First-principles data

Formula	Space group	Case	Functional	Remark	Result
rutile SnO2	P42/mnm	Pd on Sn's site, in its lowest form at each charge	DD-r2SCAN	not checked against measurements	relaxation volume (charge -1, Fermi level at the valence band top) 0.1 Å³; relaxation volume (charge -1, Fermi level at the conduction band bottom) -8.5 Å³
monoclinic hafnium oxide	No. 14	Li_i-Ca_Hf, in its lowest form at each charge	DD-r2SCAN	not checked against measurements	relaxation volume (charge -1, Fermi level at the valence band top) 10.3 Å³; relaxation volume (charge -1, Fermi level at the conduction band bottom) 9.1 Å³; slope of the formation energy with tensile biaxial strain in the (001) plane (charge -1, Fermi level at the valence band top) -180 meV/%; slope of the formation energy with tensile strain under uniaxial stress along [100] (charge -1, Fermi level at the valence band top) -129 meV/%
cubic CoSi2 (cobalt disilicide)	No. 225	Co vacancy complexed with interstitial vanadium, in a hole beside the vacant site	r2SCAN	-	relaxation volume (192-site supercell) 5.8 Å³; distance from the defect atom to the nearest Si atom 2.41 Å; distance from the V defect atom to the center of the vacant site 2.66 Å; Bader charge of the V defect atom 0.89 e
cubic gallium arsenide	-	V_As-Ga_As, in its lowest form at each charge	r2SCAN	-	relaxation volume (charge -1, Fermi level at the valence band top) -5.8 Å³; relaxation volume (charge -1, Fermi level at the conduction band bottom) -23.5 Å³; slope of the formation energy with tensile biaxial strain in the (001) plane (charge -1, Fermi level at the valence band top, minimum over orientations) -12 meV/%; slope of the formation energy with tensile biaxial strain in the (001) plane (charge -1, Fermi level at the valence band top, maximum over orientations) 65 meV/%; slope of the formation energy with tensile strain under uniaxial stress along [110] (charge -1, Fermi level at the valence band top, minimum over orientations) -21 meV/%; slope of the formation energy with tensile strain under uniaxial stress along [110] (charge -1, Fermi level at the valence band top, maximum over orientations) 85 meV/%
wurtzite gallium nitride	-	Sc_Ga-O_N, in its lowest form at each charge	HSE06	not checked against measurements	relaxation volume (charge +1, Fermi level at the valence band top) 5.8 Å³; relaxation volume (charge +1, Fermi level at the conduction band bottom) 11.9 Å³; slope of the formation energy with tensile biaxial strain in the (001) plane (charge +1, Fermi level at the valence band top) -172 meV/%; slope of the formation energy with tensile strain under uniaxial stress along [100] (charge +1, Fermi level at the valence band top, minimum over orientations) -64 meV/%; slope of the formation energy with tensile strain under uniaxial stress along [100] (charge +1, Fermi level at the valence band top, maximum over orientations) -48 meV/%
c-indium oxide	-	Mo_In-Ga_In, in its lowest form at each charge	r2SCAN	not checked against measurements	relaxation volume (charge +1, Fermi level at the valence band top) -11.9 Å³; relaxation volume (charge +1, Fermi level at the conduction band bottom) -6.5 Å³
wurtzite aluminum nitride	-	N_i-Ga_Al, in its lowest form at each charge	DD-r2SCAN	not checked against measurements	relaxation volume (charge +1, Fermi level at the valence band top) 13.2 Å³; relaxation volume (charge +1, Fermi level at the conduction band bottom) 20.3 Å³; slope of the formation energy with tensile biaxial strain in the (001) plane (charge +1, Fermi level at the valence band top) -166 meV/%; slope of the formation energy with tensile strain under uniaxial stress along [100] (charge +1, Fermi level at the valence band top, minimum over orientations) -80 meV/%; slope of the formation energy with tensile strain under uniaxial stress along [100] (charge +1, Fermi level at the valence band top, maximum over orientations) -17 meV/%
alpha-Al2O3	R-3c	interstitial Au, in its lowest form at each charge	HSE06	a doubtful state; not checked against measurements	relaxation volume (charge -1, Fermi level at the valence band top) 26.4 Å³; relaxation volume (charge -1, Fermi level at the conduction band bottom) 18.2 Å³; slope of the formation energy with tensile biaxial strain in the (001) plane (charge -1, Fermi level at the valence band top) -705 meV/%; slope of the formation energy with tensile strain under uniaxial stress along [100] (charge -1, Fermi level at the valence band top, minimum over orientations) -331 meV/%; slope of the formation energy with tensile strain under uniaxial stress along [100] (charge -1, Fermi level at the valence band top, maximum over orientations) -185 meV/%
cubic aluminum arsenide	-	V_Al-O_As, in its lowest form at each charge	r2SCAN	not checked against measurements	relaxation volume (charge -1, Fermi level at the valence band top) -32.5 Å³; relaxation volume (charge -1, Fermi level at the conduction band bottom) -29.3 Å³; slope of the formation energy with tensile biaxial strain in the (001) plane (charge -1, Fermi level at the valence band top, minimum over orientations) 128 meV/%; slope of the formation energy with tensile biaxial strain in the (001) plane (charge -1, Fermi level at the valence band top, maximum over orientations) 178 meV/%; slope of the formation energy with tensile strain under uniaxial stress along [110] (charge -1, Fermi level at the valence band top, minimum over orientations) 35 meV/%; slope of the formation energy with tensile strain under uniaxial stress along [110] (charge -1, Fermi level at the valence band top, maximum over orientations) 140 meV/%
tetragonal WSi2 (tungsten disilicide)	No. 139	S_i, most stable site, S next to 6 Si and 2 W	r2SCAN	rough, from a coarse k-mesh	relaxation volume 23.9 Å³
4H-silicon carbide	No. 186	Mg_Si-B_C, in its lowest form at each charge	DD-r2SCAN	the pair may not be bound; not checked against measurements	relaxation volume (charge -3, Fermi level at the valence band top) 13.4 Å³; relaxation volume (charge -3, Fermi level at the conduction band bottom) 11.9 Å³; slope of the formation energy with tensile biaxial strain in the (001) plane (charge -3, Fermi level at the valence band top) -318 meV/%; slope of the formation energy with tensile strain under uniaxial stress along [100] (charge -3, Fermi level at the valence band top) -127 meV/%
cubic scandium oxide	-	H_i-N_O, in its lowest form at each charge	r2SCAN	not checked against measurements	relaxation volume (charge 0) 3.3 Å³; slope of the formation energy with tensile biaxial strain in the (001) plane (charge 0, minimum over orientations) -55 meV/%; slope of the formation energy with tensile biaxial strain in the (001) plane (charge 0, maximum over orientations) -22 meV/%; slope of the formation energy with tensile strain under uniaxial stress along [110] (charge 0, minimum over orientations) -39 meV/%; slope of the formation energy with tensile strain under uniaxial stress along [110] (charge 0, maximum over orientations) 3 meV/%
sinoite (disilicon dinitride oxide)	-	Cl_i, in the lowest form on its migration path	r2SCAN	not checked against measurements	relaxation volume (charge +1, Fermi level at the valence band top) 6.4 Å³; relaxation volume (charge +1, Fermi level at the conduction band bottom) 17.1 Å³
cubic BN (boron nitride)	No. 216	V_B-Si_B, in its lowest form at each charge	DD-r2SCAN	not checked against measurements	relaxation volume (charge -2, Fermi level at the valence band top) 9.1 Å³; relaxation volume (charge -2, Fermi level at the conduction band bottom) 7.9 Å³; slope of the formation energy with tensile biaxial strain in the (001) plane (charge -2, Fermi level at the valence band top, minimum over orientations) -390 meV/%; slope of the formation energy with tensile biaxial strain in the (001) plane (charge -2, Fermi level at the valence band top, maximum over orientations) -315 meV/%; slope of the formation energy with tensile strain under uniaxial stress along [110] (charge -2, Fermi level at the valence band top, minimum over orientations) -218 meV/%; slope of the formation energy with tensile strain under uniaxial stress along [110] (charge -2, Fermi level at the valence band top, maximum over orientations) -129 meV/%
tetragonal HfSiO4 (hafnium silicate)	No. 141	P_Si-B_Si, in its lowest form at each charge	DD-r2SCAN	not checked against measurements	relaxation volume (charge +1, Fermi level at the valence band top) -7.2 Å³; relaxation volume (charge +1, Fermi level at the conduction band bottom) -3.3 Å³
cubic Mo3Si (trimolybdenum silicide)	No. 223	one Br atom captured by the Si monovacancy, Br next to 12 Mo	r2SCAN	rough, from a coarse k-mesh	relaxation volume 5.4 Å³